Compound & Space group & Case & lab value & Functional & Remark & Total (electronic + ionic) dielectric constant \\
\hline
NaAgLiRhH6 & P3m1, #156 & - & - & r²SCAN & - & 7.5 \\
TeSeO6 & R-3, #148 & -1.2% uniaxial strain along [0001] & - & r²SCAN & - & 16.7 \\
Ag4Zn2Si2Se7S & P1, #1 & - & - & GGA-PBEsol & doubtful & 10.7 \\
lanthanum niobium oxide (LaNbO4) & Cmc2_1, #36 & - & LaNbO4 (C2/c): static permittivity = 19.3 (microwave dielectric ceramic) & GGA-PBEsol & - & 113.3 \\
lithium oxide (Li2O) & Pnma, #62 & +1% uniaxial strain along [010], other dimensions held & unstrained Li2O (Fm-3m): static permittivity = 8.1 (single crystal, 298 K) & GGA-PBEsol & - & 14.3 \\
magnesium calcium oxide (MgCaO2) & R-3m, #166 & -2.4% biaxial strain in the (0001) plane & - & LDA & - & 11.8 \\
magnesium mercury sulfide (Mg3HgS4) & P-43m, #215 & +2% biaxial strain in the (110) plane & - & r²SCAN & - & 8.8 \\
CaPbGa2O5 & Cm & - & - & r²SCAN & - & 31.1 \\
SrMg2TeO6 & R-3, #148 & at 7.5 GPa & - & GGA-PBEsol & - & 11.2 \\
β-Si3N4 & - & -2.25% uniaxial strain along [11-20] & unstrained Si3N4 (β, P63/m): static permittivity = 9.12 (at 10 GHz) & r²SCAN & - & 7.7 \\
gallium aluminum antimonide (GaAl4Sb5) & I-4m2, #119 & - & - & GGA-PBEsol & doubtful & 15.0 \\
strontium lanthanum silver fluoride (Sr2LaAgF8) & I4/mmm, #139 & on the lattice of Ca2LaAgF8 & - & r²SCAN & - & 6.4 \\
ZnGa2SeSTe2 & P1, #1 & -3% biaxial strain in the (100) plane, other dimensions held & - & GGA-PBEsol & - & 12.4 \\
CuAgB2S2Se2 & C2, #5 & +1.6% biaxial strain in the (010) plane & - & GGA-PBEsol & - & 10.9 \\
lithium aluminum oxide (LiAlO2) & I-42d, #122 & on the lattice of LiGaO2 & - & r2SCAN+D3(BJ) & - & 6.2 \\
tin hafnium oxide (SnHfO3) & R3m, #160 & -4.5% biaxial strain in the (0001) plane, other dimensions held & - & GGA-PBEsol & doubtful: two programs disagree under PBEsol & 33.6 \\
strontium palladium hydride (SrPdH4) & Immm, #71 & +4.5% shear strain between [001] and [100] & - & r²SCAN & - & 11.4 \\
BeAg2I4 & I-42m & - & - & GGA-PBEsol & - & 6.4 \\
layered LiNbO2 & - & -3% uniaxial strain along [11-20], other dimensions held & - & r2SCAN+D3(BJ)-ATM & - & 13.6 \\
gallium aluminum phosphide (GaAl6P7) & I-4m2, #119 & - & - & GGA-PBEsol & - & 10.8 \\
scandium indium sulfide (ScInS3) & R3c, #161 & - & - & r²SCAN & - & 20.6 \\
intermetallic MgHfIrTl & F-43m, #216 & - & - & PBEsol+D3(BJ)-ATM & doubtful & 34.7 \\
α-PbO2-type GeO2 & - & - & GeO2 (phase not stated): static permittivity = 7.44 (in the basal plane, 298 K, infrared) & r²SCAN & - & 13.0 \\
cesium potassium gold phosphide (CsKAuP) & P2_1/m, #11 & - & - & GGA-PBEsol & doubtful & 13.9 \\
SiO2 & I-42d & +3% uniaxial strain along [110] & unstrained SiO2 (phase not stated): static permittivity = 3.9 & r2SCAN+D3(BJ) & - & 3.8 \\
potassium yttrium indium bromide (KYIn2Br6) & R3, #146 & - & - & GGA-PBEsol & - & 10.9 \\
Mg2SiO4 & I-42d, #122 & at 1.5 GPa & Mg2SiO4 (forsterite, Pnma) at ambient pressure: static permittivity = 6.2 (298 K) & r2SCAN+D3(BJ)-ATM & - & 8.6 \\
barium titanium fluoride (BaTiF6) & R-3m, #166 & - & - & GGA-PBEsol & - & 13.0 \\
Al4NP3 & P-4m2 & - & - & GGA-PBEsol & doubtful & 12.3 \\
Al4GeO8 & C2/m, #12 & +1% uniaxial strain along [100] & - & GGA-PBEsol & - & 8.8 \\
potassium scandium telluride (KScTe2) & R-3m, #166 & - & - & GGA-PBEsol & doubtful & 16.4 \\
B3As2Sb & Imm2, #44 & - & - & GGA-PBEsol & - & 10.8 \\